Calculated properties

Task: estimate the r²SCAN result for CaAl2TaS6 in P-1.
Answer: formation energy from the elements -1.46 eV per atom

Task: estimate the r²SCAN result for pyrochlore Sc2Si2O7 in Fd-3m, cubic.
Answer: formation energy from the elements -3.37 eV per atom

Q: What does r²SCAN give for MoPaO4 in I41md, tetragonal?
A: The formation energy from the elements is -2.93 eV per atom.

Q: What does r²SCAN give for ScMgN in P4/nmm, tetragonal?
A: The formation energy from the elements is -1.43 eV per atom.

Task: estimate the r2SCAN+rVV10 result for Ag2Ta2Se5 in P-1.
Answer: formation energy from the elements -0.65 eV per atom

Q: What does r2SCAN+rVV10 give for ordered Mg0.25Hg0.75O in Pmc21, orthorhombic?
A: The formation energy from the elements is -1.04 eV per atom.

Task: estimate the r²SCAN result for PdFe6 in C2/m, monoclinic.
Answer: formation energy from the elements -0.03 eV per atom

Task: estimate the r²SCAN result for Cr7Ge in P4/nmm, tetragonal.
Answer: formation energy from the elements 0.01 eV per atom

Q: What does r²SCAN give for TiCu2O4 in P-1, triclinic?
A: The formation energy from the elements is -1.76 eV per atom.

Q: What does r²SCAN give for Th2BaO2N2 in R-3m, rhombohedral?
A: The formation energy from the elements is -2.57 eV per atom.

Q: What does r2SCAN+rVV10 give for NbNF2 in Pbca?
A: The formation energy from the elements is -2.44 eV per atom.

Q: What does r2SCAN+rVV10 give for RuSF2 in Pc, monoclinic?
A: The formation energy from the elements is -1.45 eV per atom.